DFT results

Q: What does PBE+D3(BJ) give for a sheet of Sc2SeTe2 [R-3m] (2 layers)?
A: The cleavage energy E_cl is 0.5 J/m².

Q: What does LDA give for zincblende gallium mononitride [F-43m, cubic]?
A: The theoretical largest eigenvalue gap in the neighborhood of the Fermi level is 1.652 eV and the theoretical ε(lowest unoccupied) − ε(highest occupied) is 1.652 eV.
In the lab, it shows a band gap of 3.3 eV (zincblende, 0 K, direct).

Task: estimate the LDA result for the (100) facet of cobalt nickel silicide Co2NiSi6 [I4/mmm, tetragonal] (3.8 Å thick layer) (remark: doubtful: the cell's symmetry or starting geometry may have kept it from a lower structure).
Answer: work function φ 4.9 eV

Q: What does PBE+D3(BJ) give for a tin atom occupying an antimony lattice site in Ga2AlAs2Sb [Pmn21, orthorhombic] (1 of 4 replaced) (remark: doubtful: it includes the strain energy of another functional's geometry)?
A: The substitution energy E_sub is 0.7 eV.